Calculated properties

DFT (LDA) run on TiW6 (R-3m) finished: calculated E_g = 0.00 eV
PET-OMat-S+D3(BJ) (machine-learned potential) run on Cu2ZnGeTeSe3 (#8) finished: average volume per atom = 22.8 Å³/atom